compound	symmetry	theory	calculated electronic band gap [eV]
ScMo₂O₆N	Pa3̄, No. 205	DFT (r2SCAN)	3.0
TeI₂	Pnnm, No. 58	hybrid DFT (HSE06)	1.1